aqueous conversion of [Bi(H3SiO4)(H2O)7]²⁺ (dodecahedral, singlet, ligand bound by 1 O, protonated at O ×3) to [Bi(H3SiO4)(H2O)6]²⁺ (pentagonal bipyramidal, singlet, ligand bound by 1 O, protonated at O ×3), balanced by liquid water; ligand, in any protonation state: silicate
functional: LC-ωPBE-D3(BJ)/SMD//B3LYP-D4 with no outer waters
remark: not checked against measurements
Gibbs energy change under standard-state conditions at 25 °C: 0.4 kJ/mol